First-principles data

AM05 run on Li-Mg-Co-Pb compound LiMgCoPb (space group F-43m), lattice parameters set to LiMgPtPb values finished: calculated band gap = 0.00 eV